Simulation summary

Compound; Symmetry; System; Theory; Remark; Result
Co2PtPd; P4/mmm, No. 123; -1% [001] uniaxial strain; HSE; -; magnetization M 1.2 μ_B/atom
MgZrPdZn; F-43m, No. 216; -; GGA-PBEsol; -; "elastic stiffness constant C44 66.92 GPa; Poisson's ratio νH in the Hill approximation 0.326; longitudinal acoustic velocity (polycrystalline average) 4.994 km s⁻¹; transverse elastic wave velocity in the polycrystal 2.538 km s⁻¹; ΘD (elastic) 329.7 K"
Pd2AuSn; Pmmm; -; r²SCAN; -; "reflectivity at 589 nm 59.23 %; index of refraction at 589 nm 2.615; 589 nm extinction coefficient 3.548; 193 nm extinction coefficient 1.862"
TiCoPtAl; F-43m, No. 216; -; r2SCAN+rVV10; without LO-TO splitting; ω_max(Γ) 312 cm^-1